DFT results

gas-phase dissociative electron attachment e⁻ + SbCl2(OEt) → SbCl(OEt)⁻ + Cl by PBE0-D3(BJ)//ωB97X-D3(BJ) (remark: not checked against measurements) => 0 K thermochemical limit for the reaction 2.09 eV